First-principles data

With r2SCAN+rVV10, we obtain for Ru incorporated on the Co sublattice (Ru_Co) in PtCoGe2 [#11] (site fraction 1/8) a density of states within about 0.4 eV of the Fermi level of 0.293 states/eV per atom.
Calculations on a (0 1 0) slab of Sc6SeS5 [#12] (16.5 Å thick film) with r2SCAN yield a work function of 2.8 eV.
Calculations on Zn3Sr [#166] with MACE-MPA-0 (machine-learned potential) yield a volume of 23 Å³/atom.
Calculations on Nb incorporated on the Ge sublattice (Nb_Ge) in ilmenite-type ZnGeO3 [#148] (doped with 25% niobium) with GAM yield a calculated widest gap near the Fermi level of 2.786 eV and a calculated gap between filled and empty levels of 0.000 eV.
Calculations on TiZrS2Se2 [#10] with vdW-DF-cx yield a density of states within about 0.4 eV of the Fermi level of 0.222 states/eV per atom.
Calculations on CuAuBa2 [#38] with PET-OMAD-S (machine-learned potential) yield a volume of 31 Å³/atom.
With r2SCAN, we obtain for a (1 0 0) slab of AuSrP [#119] (4.3 Å thick film) a surface energy of 0.9 J/m2.
Calculations on Cs3IrF6 [C2/m] with r2SCAN yield an energy of formation of -2.5 eV/atom.
Calculations on HfB2 [P-3m1] with PBEsol yield a density of states within about 0.4 eV of the Fermi level of 0.091 states/eV per atom.
With r2SCAN+SOC, we obtain for Zr incorporated on the Ta sublattice (Zr_Ta) in AuTa2 [#69] (doped with 12.5% zirconium) a density of states within about 0.4 eV of the Fermi level of 0.718 states/eV per atom.
With PBEsol, we obtain for a (11-20) slab of Cu2NiCo3 [#187] (4.9 Å thick film) a work function of 4.6 eV.
With r2SCAN, we obtain for Mn substituting for Ru (site 3 of 3) in Ru6RhAl7 [P4/mmm] (16.7% Mn) a density of states within about 0.4 eV of the Fermi level of 0.597 states/eV per atom, a spin polarisation near the Fermi level of -7.84 %, a net spin moment of the cell of 2.998 μB and a largest spin moment on one atom of 3.180 μB.
With rVV10, we obtain for CoS2O6F2 [#147] a bulk modulus of 24 GPa.
With r2SCAN, we obtain for WTi [#139] a lattice constant a of 4.500 Å and a lattice constant c of 12.80 Å.
With r2SCAN, we obtain for a (10-10) slab of corundum-type In2S3 (7.6 Å thick film) an electron affinity of 4.7 eV.
Calculations on SrSnS2 [P21/m] with r2SCAN yield a volume of 27 Å³/atom.
With HSE06+D3(BJ), we obtain for a neutral Cd monovacancy (V_Cd) (4-fold site) in ZnSn3Cd2O6 [#8] (24-atom supercell, referenced to the pure elements) (remark: doubtful: it includes the strain energy of another functional's geometry) a defect formation energy of 2.2 eV.
Calculations on GaIn2N3 [#146] with DSH yield a calculated widest gap near the Fermi level of 1.321 eV and a calculated gap between filled and empty levels of 1.321 eV.
Calculations on Al incorporated on the Ge sublattice (Al_Ge) (site 1 of 5) in Sn2Ge6Se7Te [#8] (site fraction 1/12) with rVV10 yield a net spin moment of the cell of 1 μB and a largest spin moment on one atom of 0.197 μB.
Calculations on the (010) surface of Sc6SiSe5 [C2/m] (17.2 Å film) with r2SCAN yield a density of states within about 0.2 eV of the Fermi level of 0.546 states/eV per atom.
Calculations on a (0 0 1) slab of HoNa3Cl6 [#14] (5.0 Å thick film) with PBEsol yield a mean distance to the nearest neighbour of 2.594 Å, a distance between the film's outermost nuclei of 4.656 Å and a shortest distance between two atoms of 2.557 Å.
Calculations on W3V4 [#139] with r2SCAN+SOC yield a density of states within about 0.2 eV of the Fermi level of 0.998 states/eV per atom.
With HSEsol, we obtain for a neutral Zr vacancy (14-fold site) in Zr6RhAs2 [P31m] (27-atom cell) a density of states within about 0.4 eV of the Fermi level of 0.611 states/eV per atom.
Calculations on As substituting for P (site 3 of 3) in In7NP6 [Cm] (1 in 12) with PBE0+SOC yield a calculated widest gap near the Fermi level of 1.055 eV and a calculated gap between filled and empty levels of 1.055 eV.